crystal & space group & system & theory & remark & result \\
\hline
LaCoNb₂O₇Cl & P4/mmm & - & PET-OMat-S (machine-learned potential) & - & lowest optical phonon at the zone centre (negative if imaginary) -119.0 cm⁻¹ \\
antiperovskite Sr₃SnO & Pm3̄m & - & DFT-LDA & - & bulk modulus 56 GPa \\
Cu₄Sc₄Se₇S & Imm2 & - & AK13 & doubtful & mean electron effective mass 1.57 m_e \\
Sn₃SiC & Ima2 & under 2 GPa & r2SCAN meta-GGA & - & lattice constant a 2.926 Å; lattice constant b 5.652 Å; lattice constant c 24.30 Å; density 6.549 g/cm³; mean distance to the nearest neighbour 2.317 Å; shortest distance from C to its first shell of neighbours 1.667 Å \\
CaLaGeSn & Amm2 & - & HSE06 hybrid DFT & - & formation energy -0.77 eV/atom \\
Mn₇Pd₉ & I4/mmm & - & HISS & - & volume 15.5 Å³/atom \\
Cs3RbOI2 & Immm & +2% biaxial strain in the (001) plane & r2SCAN meta-GGA & - & volume 47.1 Å³/atom \\
Np₂Rh₂Sn & P4/mbm & - & HSE06 hybrid DFT & - & net magnetic moment 1.49 μB/atom \\